Computed values

compound, space group, case, method, calculated minimum direct energy gap [eV]
hexagonal AlBN2, No. 187, at 6 GPa, HSE06@PBE, 3.440
orthorhombic ordered Sn0.5Si0.5O2, No. 65, -0.5% uniaxial strain along [001], r²SCAN, 2.607